formula  system  theory  remark  segregation energy from a substitutional site in bulk Ir (negative if bound) [eV]
Cr at the fcc Ir Σ5 (310)[001] symmetric tilt GB  on the most open Ir site of the GB, 1 solute/0.94 nm²  r2SCAN  this method missed its lab check  0.10